DFT results

| formula | space group | system | method | remark | result |
|---|---|---|---|---|---|
| karelianite (V2O3) | - | +4.5% shear deformation between [11-20] and [1-100] | PBEsol | - | mean nearest-neighbour (NN) spacing 1.941 Å; distance from vanadium to the closest atom in its first coordination shell 1.938 Å; longest center-to-vertex distance in the V coordination polyhedron 2.022 Å |
| NaTl-type LiIn | - | - | r2SCAN | - | ΔHf -0.4 eV atom⁻¹ |
| Ag2Cu3Se4 | P-43m | ε_biax = +1.6% in the (001) plane | PBEsol+D3(BJ) | doubtful | density of states N(E) averaged over approximately EF ± 0.2 eV 0.729 states/eV per atom |
| CdTiH3F3 | Pmmm | - | SevenNet-l3i5 (machine-learned potential) | doubtful: it relaxed to a cell whose proportions differ from the given one's by over 8% | ΔHf -1.4 eV atom⁻¹ |